Compound & Space group & System & Theory & Remark & Result \\
\hline
ZnInGaO4 & R3m & P on Ga's site, ordered model, charge +2, no free-carrier scattering, 1e20 defects/cm³ & r²SCAN + T-matrix and Boltzmann transport & this method missed its lab check on dopants that give free carriers; the defect's scattering is probably a little low; the real, disordered material conducts heat much less well & mean phonon-defect scattering rate τ⁻¹ at 0.5 THz from the force-constant perturbation V$_{K}$ alone 0.017 ns⁻¹; mean phonon-defect scattering rate τ⁻¹ at 1 THz from the force-constant perturbation V$_{K}$ alone 0.22 ns⁻¹; mean phonon-defect scattering rate τ⁻¹ at 1.5 THz from the force-constant perturbation V$_{K}$ alone 1.0 ns⁻¹; mean phonon-defect scattering rate τ⁻¹ at 2 THz from the force-constant perturbation V$_{K}$ alone 3.9 ns⁻¹; mean phonon-defect scattering rate τ⁻¹ at 3 THz from the force-constant perturbation V$_{K}$ alone 42 ns⁻¹; mean phonon-defect scattering rate τ⁻¹ at 4 THz from the force-constant perturbation V$_{K}$ alone 55 ns⁻¹ \\
ZB GaAs & - & $\mathrm{Sr_{Ga}}$, charge -1, Sr relaxed off the site, no free-carrier scattering, 1e20 defects/cm³ & HSE06 (partly with r²SCAN force constants) + T-matrix and Boltzmann transport & the same calculation in r2SCAN missed its lab check on dopants that give free carriers; the defect's scattering is probably a little low; from a small supercell, whose images affect the defect strongly & mean phonon-defect scattering rate τ⁻¹ at 0.5 THz from the force-constant perturbation V$_{K}$ alone 0.27 ns⁻¹; mean phonon-defect scattering rate τ⁻¹ at 1 THz from the force-constant perturbation V$_{K}$ alone 30 ns⁻¹; mean phonon-defect scattering rate τ⁻¹ at 1.5 THz from the force-constant perturbation V$_{K}$ alone 110 ns⁻¹; mean phonon-defect scattering rate τ⁻¹ at 2 THz from the force-constant perturbation V$_{K}$ alone 94 ns⁻¹; mean phonon-defect scattering rate τ⁻¹ at 3 THz from the force-constant perturbation V$_{K}$ alone 62 ns⁻¹; mean phonon-defect scattering rate τ⁻¹ at 4 THz from the force-constant perturbation V$_{K}$ alone 29 ns⁻¹ \\
4H-SiC & - & $\mathrm{Li_{i}}$, 4H polytype, charge +1, no free-carrier scattering, 1e20 defects/cm³ & HSE06 (partly with r²SCAN force constants) + T-matrix and Boltzmann transport & the same calculation in r2SCAN missed its lab check on dopants that give free carriers; the defect's scattering is probably a little low & mean phonon-defect scattering rate τ⁻¹ at 2 THz from the force-constant perturbation V$_{K}$ alone 0.034 ns⁻¹; mean phonon-defect scattering rate τ⁻¹ at 3 THz from the force-constant perturbation V$_{K}$ alone 0.17 ns⁻¹; mean phonon-defect scattering rate τ⁻¹ at 4 THz from the force-constant perturbation V$_{K}$ alone 0.52 ns⁻¹; mean phonon-defect scattering rate τ⁻¹ at 6 THz from the force-constant perturbation V$_{K}$ alone 2.8 ns⁻¹; mean phonon-defect scattering rate τ⁻¹ at 8 THz from the force-constant perturbation V$_{K}$ alone 16 ns⁻¹; mean phonon-defect scattering rate τ⁻¹ at 12 THz from the force-constant perturbation V$_{K}$ alone 59 ns⁻¹ \\
zinc-blende GeSi & F-43m & Ta on Si's site, ordered model, charge +1, Ta relaxed off the site, like an interstitial beside a vacancy, no free-carrier scattering, 1e20 defects/cm³ & HSE06 (partly with r²SCAN force constants) + T-matrix and Boltzmann transport & the same calculation in r2SCAN missed its lab check on dopants that give free carriers; from a small supercell, whose images affect the defect strongly; the real, disordered material conducts heat much less well & mean phonon-defect scattering rate τ⁻¹ at 0.5 THz from the force-constant perturbation V$_{K}$ alone 0.032 ns⁻¹; mean phonon-defect scattering rate τ⁻¹ at 1 THz from the force-constant perturbation V$_{K}$ alone 0.56 ns⁻¹; mean phonon-defect scattering rate τ⁻¹ at 1.5 THz from the force-constant perturbation V$_{K}$ alone 3.6 ns⁻¹; mean phonon-defect scattering rate τ⁻¹ at 2 THz from the force-constant perturbation V$_{K}$ alone 31 ns⁻¹; mean phonon-defect scattering rate τ⁻¹ at 3 THz from the force-constant perturbation V$_{K}$ alone 120 ns⁻¹; mean phonon-defect scattering rate τ⁻¹ at 4 THz from the force-constant perturbation V$_{K}$ alone 170 ns⁻¹ \\
zinc-blende InP & F$\bar{4}$3m & $\mathrm{Cd_{In}}$, charge -1, no free-carrier scattering, 1e20 defects/cm³ & r²SCAN + T-matrix and Boltzmann transport & this method missed its lab check on dopants that give free carriers; the defect's scattering is probably a little low & mean phonon-defect scattering rate τ⁻¹ at 0.5 THz from the force-constant perturbation V$_{K}$ alone 0.0074 ns⁻¹; mean phonon-defect scattering rate τ⁻¹ at 1 THz from the force-constant perturbation V$_{K}$ alone 0.20 ns⁻¹; mean phonon-defect scattering rate τ⁻¹ at 1.5 THz from the force-constant perturbation V$_{K}$ alone 5.1 ns⁻¹; mean phonon-defect scattering rate τ⁻¹ at 2 THz from the force-constant perturbation V$_{K}$ alone 25 ns⁻¹; mean phonon-defect scattering rate τ⁻¹ at 3 THz from the force-constant perturbation V$_{K}$ alone 23 ns⁻¹ \\
beta-Ga$_{2}$O$_{3}$ & C2/m & $\mathrm{Cu_{Ga}}$, octahedral Ga site, neutral, 2 unpaired electrons, 1e20 defects/cm³ & HSE06 (partly with r²SCAN force constants) + T-matrix and Boltzmann transport & the same calculation in r2SCAN missed its lab check; leaves out scattering by the defect's spin or reorientation & mean phonon-defect scattering rate τ⁻¹ at 1.5 THz from the force-constant perturbation V$_{K}$ alone 0.25 ns⁻¹; mean phonon-defect scattering rate τ⁻¹ at 2 THz from the force-constant perturbation V$_{K}$ alone 0.75 ns⁻¹; mean phonon-defect scattering rate τ⁻¹ at 3 THz from the force-constant perturbation V$_{K}$ alone 3.0 ns⁻¹; mean phonon-defect scattering rate τ⁻¹ at 4 THz from the force-constant perturbation V$_{K}$ alone 19 ns⁻¹; mean phonon-defect scattering rate τ⁻¹ at 6 THz from the force-constant perturbation V$_{K}$ alone 19 ns⁻¹ \\
diamond cubic Si & Fd-3m & interstitial Ar, neutral, 1e20 defects/cm³ & HSE06 (partly with r²SCAN force constants) + T-matrix and Boltzmann transport & the same calculation in r2SCAN missed its lab check & mean phonon-defect scattering rate τ⁻¹ at 1 THz from the force-constant perturbation V$_{K}$ alone 0.053 ns⁻¹; mean phonon-defect scattering rate τ⁻¹ at 1.5 THz from the force-constant perturbation V$_{K}$ alone 0.27 ns⁻¹; mean phonon-defect scattering rate τ⁻¹ at 2 THz from the force-constant perturbation V$_{K}$ alone 0.88 ns⁻¹; mean phonon-defect scattering rate τ⁻¹ at 3 THz from the force-constant perturbation V$_{K}$ alone 7.1 ns⁻¹; mean phonon-defect scattering rate τ⁻¹ at 4 THz from the force-constant perturbation V$_{K}$ alone 66 ns⁻¹; mean phonon-defect scattering rate τ⁻¹ at 6 THz from the force-constant perturbation V$_{K}$ alone 140 ns⁻¹ \\
monoclinic HfO$_{2}$ & - & $\mathrm{H_{i}}$, charge -1, no free-carrier scattering, 1e20 defects/cm³ & PBEsol (partly with r²SCAN force constants) + T-matrix and Boltzmann transport & the same calculation in r2SCAN missed its lab check on dopants that give free carriers; the defect's scattering is probably a little low; the host's anharmonic force constants fit less well than usual & mean phonon-defect scattering rate τ⁻¹ at 1.5 THz from the force-constant perturbation V$_{K}$ alone 2.6 ns⁻¹; mean phonon-defect scattering rate τ⁻¹ at 2 THz from the force-constant perturbation V$_{K}$ alone 17 ns⁻¹; mean phonon-defect scattering rate τ⁻¹ at 3 THz from the force-constant perturbation V$_{K}$ alone 37 ns⁻¹; mean phonon-defect scattering rate τ⁻¹ at 4 THz from the force-constant perturbation V$_{K}$ alone 40 ns⁻¹; mean phonon-defect scattering rate τ⁻¹ at 6 THz from the force-constant perturbation V$_{K}$ alone 61 ns⁻¹; mean phonon-defect scattering rate τ⁻¹ at 8 THz from the force-constant perturbation V$_{K}$ alone 88 ns⁻¹ \\
rock-salt MgO & - & $\mathrm{Br_{O}}$, charge +1, no free-carrier scattering, 1e20 defects/cm³ & PBEsol (partly with r²SCAN force constants) + T-matrix and Boltzmann transport & the same calculation in r2SCAN missed its lab check on dopants that give free carriers; the defect's scattering is probably a little low & mean phonon-defect scattering rate τ⁻¹ at 2 THz from the force-constant perturbation V$_{K}$ alone 0.20 ns⁻¹; mean phonon-defect scattering rate τ⁻¹ at 3 THz from the force-constant perturbation V$_{K}$ alone 1.4 ns⁻¹; mean phonon-defect scattering rate τ⁻¹ at 4 THz from the force-constant perturbation V$_{K}$ alone 5.9 ns⁻¹; mean phonon-defect scattering rate τ⁻¹ at 6 THz from the force-constant perturbation V$_{K}$ alone 96 ns⁻¹; mean phonon-defect scattering rate τ⁻¹ at 8 THz from the force-constant perturbation V$_{K}$ alone 190 ns⁻¹; mean phonon-defect scattering rate τ⁻¹ at 12 THz from the force-constant perturbation V$_{K}$ alone 240 ns⁻¹ \\
diamond-cubic Ge & Fd-3m & V on Ge's site, charge -1, 2 unpaired electrons, no free-carrier scattering, 1e20 defects/cm³ & HSE06 (partly with r²SCAN force constants) + T-matrix and Boltzmann transport & the same calculation in r2SCAN missed its lab check on dopants that give free carriers; leaves out scattering by the defect's spin or reorientation; from a small supercell, whose images affect the defect strongly & mean phonon-defect scattering rate τ⁻¹ at 0.5 THz from the force-constant perturbation V$_{K}$ alone 0.077 ns⁻¹; mean phonon-defect scattering rate τ⁻¹ at 1 THz from the force-constant perturbation V$_{K}$ alone 1.5 ns⁻¹; mean phonon-defect scattering rate τ⁻¹ at 1.5 THz from the force-constant perturbation V$_{K}$ alone 14 ns⁻¹; mean phonon-defect scattering rate τ⁻¹ at 2 THz from the force-constant perturbation V$_{K}$ alone 130 ns⁻¹; mean phonon-defect scattering rate τ⁻¹ at 3 THz from the force-constant perturbation V$_{K}$ alone 62 ns⁻¹; mean phonon-defect scattering rate τ⁻¹ at 4 THz from the force-constant perturbation V$_{K}$ alone 14 ns⁻¹ \\
corundum (Al$_{2}$O$_{3}$) & - & $\mathrm{Sr_{Al}}$, charge -1, Sr relaxed off the site, no free-carrier scattering, 1e20 defects/cm³ & PBEsol (partly with r²SCAN force constants) + T-matrix and Boltzmann transport & the same calculation in r2SCAN missed its lab check on dopants that give free carriers; the defect's scattering is probably a little low & mean phonon-defect scattering rate τ⁻¹ at 2 THz from the force-constant perturbation V$_{K}$ alone 0.69 ns⁻¹; mean phonon-defect scattering rate τ⁻¹ at 3 THz from the force-constant perturbation V$_{K}$ alone 3.7 ns⁻¹; mean phonon-defect scattering rate τ⁻¹ at 4 THz from the force-constant perturbation V$_{K}$ alone 15 ns⁻¹; mean phonon-defect scattering rate τ⁻¹ at 6 THz from the force-constant perturbation V$_{K}$ alone 150 ns⁻¹; mean phonon-defect scattering rate τ⁻¹ at 8 THz from the force-constant perturbation V$_{K}$ alone 150 ns⁻¹; mean phonon-defect scattering rate τ⁻¹ at 12 THz from the force-constant perturbation V$_{K}$ alone 210 ns⁻¹ \\
cubic AlAs & - & $\mathrm{Sb_{As}}$, neutral, 1e20 defects/cm³ & r²SCAN + T-matrix and Boltzmann transport & this method missed its lab check & mean phonon-defect scattering rate τ⁻¹ at 0.5 THz from the force-constant perturbation V$_{K}$ alone 0.0010 ns⁻¹; mean phonon-defect scattering rate τ⁻¹ at 1 THz from the force-constant perturbation V$_{K}$ alone 0.020 ns⁻¹; mean phonon-defect scattering rate τ⁻¹ at 1.5 THz from the force-constant perturbation V$_{K}$ alone 0.15 ns⁻¹; mean phonon-defect scattering rate τ⁻¹ at 2 THz from the force-constant perturbation V$_{K}$ alone 0.89 ns⁻¹; mean phonon-defect scattering rate τ⁻¹ at 3 THz from the force-constant perturbation V$_{K}$ alone 15 ns⁻¹; mean phonon-defect scattering rate τ⁻¹ at 4 THz from the force-constant perturbation V$_{K}$ alone 11 ns⁻¹ \\